Calculated properties

Task: estimate the G0W0@ωB97X-D3(BJ)//ωB97X-D3(BJ) result for gaseous Si(NH2)(NMe2)2 (name: amidobis(dimethylamido)silicon) (remark: not checked against measurements).
Answer: binding energy of occupied level 1 (counted from the highest, with levels of like energy grouped) 6.6 eV, binding energy of occupied level 2 (counted from the highest, with levels of like energy grouped) 8.4 eV, binding energy of occupied level 3 (counted from the highest, with levels of like energy grouped) 8.7 eV, binding energy of occupied level 4 (counted from the highest, with levels of like energy grouped) 9.3 eV, binding energy of occupied level 5 (counted from the highest, with levels of like energy grouped) 10.0 eV and binding energy of occupied level 6 (counted from the highest, with levels of like energy grouped) 10.5 eV

Q: What does G0W0@ωB97X-D3(BJ)//ωB97X-D3(BJ) give for gaseous AlH(OMe)2 (name: hydridodimethoxoaluminium)?
A: The binding energy of occupied level 1 (counted from the highest, with levels of like energy grouped) is 10.7 eV.

Task: estimate the G0W0@ωB97X-D3(BJ)//ωB97X-D3(BJ) result for gaseous RuO3F2 (name: difluorotrioxoruthenium) (remark: not checked against measurements; spin-contaminated).
Answer: binding energy of occupied level 1 (counted from the highest, with levels of like energy grouped) 13.1 eV, binding energy of occupied level 2 (counted from the highest, with levels of like energy grouped) 13.9 eV, binding energy of occupied level 3 (counted from the highest, with levels of like energy grouped) 13.9 eV, binding energy of occupied level 4 (counted from the highest, with levels of like energy grouped) 14.2 eV, binding energy of occupied level 5 (counted from the highest, with levels of like energy grouped) 14.2 eV and binding energy of occupied level 6 (counted from the highest, with levels of like energy grouped) 14.9 eV

Q: What does G0W0@ωB97X-D3(BJ)//ωB97X-D3(BJ) give for gaseous GeCl2I (name: dichloroiodogermyl radical) (remark: not checked against measurements)?
A: The binding energy of occupied level 1 (counted from the highest, with levels of like energy grouped) is 9.3 eV, the binding energy of occupied level 2 (counted from the highest, with levels of like energy grouped) is 10.4 eV, the binding energy of occupied level 3 (counted from the highest, with levels of like energy grouped) is 10.7 eV, the binding energy of occupied level 4 (counted from the highest, with levels of like energy grouped) is 11.7 eV, the binding energy of occupied level 5 (counted from the highest, with levels of like energy grouped) is 12.0 eV and the binding energy of occupied level 6 (counted from the highest, with levels of like energy grouped) is 12.2 eV.

Q: What does G0W0@ωB97X-D3(BJ)//ωB97X-D3(BJ) give for gaseous Ru(EtCp)Et (name: ethyl(ethylcyclopentadienyl)ruthenium) (remark: not checked against measurements)?
A: The binding energy of occupied level 1 (counted from the highest, with levels of like energy grouped) is 6.8 eV, the binding energy of occupied level 2 (counted from the highest, with levels of like energy grouped) is 7.1 eV, the binding energy of occupied level 3 (counted from the highest, with levels of like energy grouped) is 7.4 eV, the binding energy of occupied level 4 (counted from the highest, with levels of like energy grouped) is 8.3 eV, the binding energy of occupied level 5 (counted from the highest, with levels of like energy grouped) is 9.5 eV and the binding energy of occupied level 6 (counted from the highest, with levels of like energy grouped) is 9.8 eV.

Q: What does G0W0@ωB97X-D3(BJ)//ωB97X-D3(BJ) give for gaseous SbH(tBu)2 (name: bis(tert-butyl)hydridoantimony)?
A: The binding energy of occupied level 1 (counted from the highest, with levels of like energy grouped) is 8.2 eV.

Task: estimate the G0W0@ωB97X-D3(BJ)//ωB97X-D3(BJ) result for gaseous TaMeCl2 (name: dichloro(methyl)tantalum) (remark: not checked against measurements; a ground state's spin is unsure).
Answer: binding energy of occupied level 1 (counted from the highest, with levels of like energy grouped) 7.4 eV, binding energy of occupied level 2 (counted from the highest, with levels of like energy grouped) 8.3 eV, binding energy of occupied level 3 (counted from the highest, with levels of like energy grouped) 10.6 eV, binding energy of occupied level 4 (counted from the highest, with levels of like energy grouped) 10.8 eV, binding energy of occupied level 5 (counted from the highest, with levels of like energy grouped) 12.2 eV and binding energy of occupied level 6 (counted from the highest, with levels of like energy grouped) 12.5 eV

Task: estimate the G0W0@ωB97X-D3(BJ)//ωB97X-D3(BJ) result for gaseous ReO3Cl (name: chlorotrioxorhenium) (remark: not checked against measurements).
Answer: binding energy of occupied level 1 (counted from the highest, with levels of like energy grouped) 12.4 eV, binding energy of occupied level 2 (counted from the highest, with levels of like energy grouped) 12.6 eV, binding energy of occupied level 3 (counted from the highest, with levels of like energy grouped) 13.3 eV, binding energy of occupied level 4 (counted from the highest, with levels of like energy grouped) 13.3 eV, binding energy of occupied level 5 (counted from the highest, with levels of like energy grouped) 14.9 eV and binding energy of occupied level 6 (counted from the highest, with levels of like energy grouped) 15.9 eV